monoclinic zirconia in P2₁/c, No. 14, titanium–calcium complex (TiZr–CaZr), charge -2, atom: Ti with 7 O at 1.79 to 2.66 Å, part of the defect; PBEsol ΔSCF on r²SCAN geometries (remark: such values missed their lab check, which had only other elements); Ti 2p XPS chemical shift vs. Ti on the Zr site (q = 0) -0.51 eV
TiN(111)–Hf₀.₅Zr₀.₅O₂–TiN(111) sandwich structure with Hf₀.₅Zr₀.₅O₂ in the orthorhombic phase, Ti atom (bonded to 1 O at 2.01 Å and 6 N at 2.17 to 2.24 Å; bonded to the added O; 2.5 Å into the electrode from the electrode's outer plane that the polarization points away from) at interstitial O (2.6 Å into the electrode from the electrode's outer plane that the polarization points towards) in a stack; LAK ΔSCF on r²SCAN geometries (remark: atoms' shifts narrowly missed their lab check; one small model of the interface; a lower structure may be missing; the stack's own moments are left out); Ti 2p BE shift vs. the same atom without the defect 0.31 eV
molybdenite (molybdenum disulfide) in P6₃/mmc, No. 194, titanium–chlorine complex (TiMo–ClS), 2H polytype, at the measured lattice, charge -1, atom: Ti with 5 S at 2.39 to 2.40 Å and 1 Cl at 2.47 Å, part of the defect; PBEsol ΔSCF on r²SCAN geometries (remark: such values missed their lab check, which had only other elements); Ti 2p XPS chemical shift vs. Ti on the Mo site (q = -2) 0.61 eV
zircon-type hafnium silicate, vacancy–titanium complex (VO–TiHf), charge 0, atom: Ti with 7 O at 2.02 to 2.24 Å, part of the defect; r²SCAN ΔSCF (remark: such values missed their lab check, which had only other elements; less sure, as charge may have moved towards the hole); Ti 2p XPS chemical shift vs. Ti on the Hf site (q = 0) -1.03 eV; final-state relaxation contribution to the Ti 2p BE shift (reference: Ti on the Hf sublattice at charge 0) -0.36 eV
antiferrodistortive strontium titanate, substitutional rhodium impurity at the titanium site (RhTi), charge -1, atom: Ti with 6 O at 1.89 to 1.98 Å, 3.9 Å from the defect; r²SCAN ΔSCF (remark: such values missed their lab check, which had only other elements); Ti 2p core-level shift relative to the perfect crystal -0.31 eV; initial-state component of the titanium 2p XPS chemical shift, referenced to the defect-free host -0.13 eV; final-state relaxation contribution to the Ti 2p BE shift from the perfect-lattice value -0.18 eV
monoclinic HfO2 in P21/c, C on O's site next to Ti on Hf's site, charge +2, on the O site with 3 Hf at 2.04 to 2.14 Å, atom: Ti with 6 O at 1.95 to 2.32 Å and 1 C at 1.98 Å, part of the defect; r²SCAN ΔSCF (remark: such values missed their lab check, which had only other elements); Ti 2p XPS chemical shift vs. Ti on the Hf site (q = 0) -1.01 eV; initial-state Ti 2p binding-energy shift with respect to the Ti_Hf defect with charge 0 -1.10 eV; final-state relaxation contribution to the Ti 2p BE shift (reference: Ti on the Hf sublattice at charge 0) 0.09 eV
monoclinic ZrO2(010) between TiN(001) electrodes with 5.5 more O per nm², Ti atom (bonded to 5 N at 2.07 to 2.16 Å; 2.2 Å from the defect's centre; 4.3 Å into the electrode from the electrode's other outer plane) at an N vacancy (4.3 Å into the electrode from the electrode's outer plane) in a stack; LAK ΔSCF on r²SCAN geometries (remark: atoms' shifts narrowly missed their lab check; one small model of the interface); Ti 2p BE shift vs. the same atom without the defect -0.25 eV